Simulation summary

Q: What does DFT (r2SCAN) give for an Al2Au2Sr(100) slab in I4/mmm (6.5 Å film)?
A: The surface energy γ is 1.05 J m⁻².

Q: What does hybrid DFT (HSE06) give for a NbZrHf2N3(11-20) slab in R3m (4.8 Å film) (remark: doubtful: it includes the strain energy of another functional's geometry)?
A: The surface energy γ is 2.28 J m⁻².

Q: What does DFT (r2SCAN) give for a CuYCaTe3(010) slab in P21/m (4.2 Å film)?
A: The surface energy γ is 0.47 J m⁻².

Q: What does DFT (r2SCAN) give for a RaTe(001) slab in Fm-3m (10.7 Å film)?
A: The surface energy γ is 0.27 J m⁻².

Task: estimate the DFT-PBEsol result for a FeNb2(100) slab in I4/mcm (12.0 Å film).
Answer: surface energy γ 2.87 J m⁻²

Task: estimate the DFT-PBEsol result for a CuPd6Ba2P(11-20) slab in R-3m (10.2 Å film).
Answer: surface energy γ 1.07 J m⁻²

Task: estimate the vdW-DF-C09 result for the (11-20) surface of BaGaAl in P-6m2 (4.4 Å film) (remark: doubtful: it includes the strain energy of another functional's geometry).
Answer: surface energy γ 0.94 J m⁻²

Task: estimate the MACE-MPA-0 (machine-learned potential) result for a NiRh5Ir4(110) slab in P4/mmm (3.8 Å film).
Answer: surface energy γ 2.37 J m⁻²

Task: estimate the DFT (r2SCAN) result for a GaIn2N3(10-10) slab in P-3m1 (11.0 Å film).
Answer: surface energy γ 2.09 J m⁻²

Task: estimate the DFT-PBEsol result for an ordered Cd0.2Zn0.8Te(010) slab in Cm (6.5 Å film).
Answer: surface energy γ 0.33 J m⁻²

Task: estimate the r²SCAN+D3(BJ)-ATM result for a CuPt2(0001) slab in P63/mmc (19.7 Å film).
Answer: surface energy γ 1.34 J m⁻²

Q: What does DFT-PBEsol give for a NiIr2(001) slab in Immm (11.7 Å film)?
A: The surface energy γ is 3.79 J m⁻².

Task: estimate the SOGGA result for an ordered PbSnS1.5Se0.5(10-10) slab in R-3m (6.0 Å film) (remark: doubtful: it includes the strain energy of another functional's geometry).
Answer: surface energy γ 0.43 J m⁻²

Task: estimate the PET-OMAD-S (machine-learned potential) result for a NiMoSi(001) slab in Pnma (10.4 Å film).
Answer: surface energy γ 2.88 J m⁻²

Task: estimate the AM05 result for a GaTi2C MAX phase(11-20) slab (7.6 Å film) (remark: doubtful: it includes the strain energy of another functional's geometry).
Answer: surface energy γ 2.66 J m⁻²

Q: What does DFT-PBEsol give for a Zn2AuZr(110) slab in Fm-3m (6.7 Å film)?
A: The surface energy γ is 1.41 J m⁻².